Simulation summary

| Crystal | Symmetry | System | Functional | Remark | Result |
|---|---|---|---|---|---|
| dimerized Si(100) (2×1) fully covered by NH2/H pairs, one per dimer, with the NH2 groups in line along one side of the row | - | reacted H2O2 (split into H2O (with no bond to the surface) and O (on Si)), coverage 0.85 × 10¹⁴ cm⁻² | r²SCAN on r²SCAN+rVV10 geometries | other products may be lower | shift of the vacuum level by the adsorbate (relative to the adsorbate-free surface) 0.46 eV |
| oxygen in-diffusion at Cu(111) | - | 2.0 O atoms/nm², from the lowest-energy site within 2.15 Å below the surface to the lowest-energy site at a depth of 2.15–4.3 Å | RPBE on rescaled rev-vdW-DF2 geometries | - | overall barrier (without zero-point energy) 1.05 eV |
| rhombohedral GaInO4Zn | #160 | indium-site tantalum (Ta_In) | HSE06 | a further charge may be stable | highest stable charge 2 e; lowest stable charge 0.00 e |
| a-In–Ga–Zn–O with cation ratio In:Ga:Zn = 4:1:1 | - | In atom (bonded to 6 O; 3.57 Å from the defect) at interstitial H (charge +1; as a hydroxyl; nearest metals In at 2.5 Å, In at 2.6 Å, In at 2.8 Å, Ga at 3.1 Å and In at 3.1 Å) | r²SCAN | such values missed their lab check, which had only other elements; a learned potential made the glass | quadrupole coupling C_Q of ¹¹⁵In 121 MHz; field-gradient asymmetry η 0.80 |
| antipolar orthorhombic (Pbca) Hf0.5Zr0.5O2 with Si on 6.25% of the cation sites | - | clamped to the polar phase's (001) plane at 0% biaxial strain, in its own lowest orientation, one quasi-random Hf15Zr15Si2O64 cell | HSE06 on r²SCAN+rVV10 geometries | not checked against measurements; the monoclinic phase is strongly distorted | energy relative to the monoclinic film 78.5 meV per formula unit |
| cubic RuSi | #221 | fluorine interstitial defect (F_i), preferred site, F with 1 neighboring Si, host Si displaced from regular lattice positions | r²SCAN | - | vibrational energy ħω of F in the fixed host (lowest of three modes) 37 meV; vibrational energy ħω of F in the fixed host (middle of three modes) 37 meV; vibrational energy ħω of F in the fixed host (highest of three modes) 89 meV |
| [NbO(NO3)(OH)2(H2O)2] (solvent: water) | - | distorted octahedral, singlet, ligand bound by 1 O; ligand, in any protonation state: nitrate | ωB97M-V/SMD//B3LYP-D4 with no outer waters | - | intrinsic atomic orbital charge on Nb 1.83 e; intrinsic atomic orbital charge on the NO3 ligand -0.76 e; mean intrinsic atomic orbital charge per hydroxide ligand -0.38 e; mean intrinsic atomic orbital charge per water ligand 0.16 e; intrinsic atomic orbital charge on the oxo ligand -0.64 e; intrinsic atomic orbital charge on the most positive H 0.445 e |
| (0001) face of beta-Si3N4 bearing 6.0 NH2 and 6.0 NH species per square nanometre | - | surface N atom (bonded to H and Si, and to Si of the adsorbate; donating an H bond to N; level with the adsorbate-free surface's top heavy atom) beside the adsorbed product of the step N-H* + Si(OEt)4 → N-Si(OEt)3* + EtOH, coverage 0.67 × 10¹⁴ cm⁻² | HSE06 ΔSCF on r²SCAN+rVV10 geometries | its lab check passed, but had no case like this; the product may have lower forms | core-level N 1s binding energy (from the vacuum level of the adsorbate-free surface, calibrated to one measured line) 401.47 eV; core-level N 1s binding-energy shift (relative to the substrate's own line) 1.03 eV |